Formula & Space group & Case & Theory & Remark & Density of states within about 0.4 eV of the Fermi energy [states/eV per atom] \\
\hline
Sn3Si11C2 & P3m1 & P substituting for Si (site 10 of 11), 2.27% P & HSE & doubtful: the cells may differ in a second way, such as a distortion that only some of them made, so their differences needn't come from the stated change & 0.098 \\
tetragonal Cs₂Cd₂AsBi & P4mm, tetragonal & neutral Cs self-interstitial, supercell of 24 atoms & AM05 & - & 0.169 \\